{"compound": "InGa2SbAs2", "space_group": "P3m1, No. 156", "system": "V_Sb× center, supercell of 24 atoms", "method": "DFT-PBEsol", "mean outward shift of the defect site's first shell of neighbours [Å]": -0.192, "largest shift of a host atom [Å]": 0.373}